r2SCAN run on SrLaZn2 [P4/mmm] finished: mean atoms-in-molecules (AIM) charge on Sr = 1.24 e, mean atoms-in-molecules (AIM) charge on La = 1.12 e, mean atoms-in-molecules (AIM) charge on Zn = -1.18 e
r2SCAN+rVV10 run on Ag2Sb4Sr3 [C2/m] finished: spectral reflectance R(λ) at 450 nm = 43 %, spectral reflectance R(λ) at 550 nm = 37 %, spectral reflectance R(λ) at 633 nm = 39 %, spectral reflectance R(λ) at 650 nm = 40 %